{"formula": "FeAu", "sg": "P4/mmm, No. 123", "xc": "GAM", "volume [Å³ per atom]": 16}
{"formula": "VSnS₃Se", "sg": "Ima2, No. 46", "case": "(001)-plane biaxial strain: +1%", "xc": "PBEsol+DMFT", "computed band gap [eV]": 0.0}
{"formula": "CdSr₂O₃", "sg": "C2/c, No. 15", "xc": "PBEsol+D3(BJ)", "mean electron effective mass [electron masses]": 0.27}
{"formula": "OsF₂I₂", "sg": "Cmmm, No. 65", "xc": "r²SCAN+rVV10", "formation energy [eV per atom]": -1.1}
{"formula": "Au3Ni4In2", "sg": "C2/m", "case": "+1% biaxial strain in the (001) plane", "xc": "hybrid DFT (HSE06)", "computed band gap [eV]": 0.0}
{"formula": "Au2AgIn2Sn", "sg": "R3m", "case": "-1.2% biaxial strain in the (0001) plane", "xc": "mTASK", "computed band gap [eV]": 0.0}
{"formula": "Mg₂PbCl₆", "sg": "P3̄1m, No. 162", "case": "(0001) in-plane biaxial strain of +3%, no out-of-plane cell relaxation", "xc": "DFT (r2SCAN)", "remark": "doubtful", "mean electron effective mass [electron masses]": 0.92}
{"formula": "hexagonal gadolinium oxide", "sg": "P3̄m1, No. 164", "case": "shear strain of +1.8% between the [112̄0] and [11̄00] directions", "xc": "hybrid DFT (HSE06)", "remark": "doubtful: the k-points may have missed a band edge, or a crossing of bands", "computed band gap [eV]": 5.5, "observed": "unstrained Gd2O3 (Ia-3): band gap 5.3 eV (approximate)"}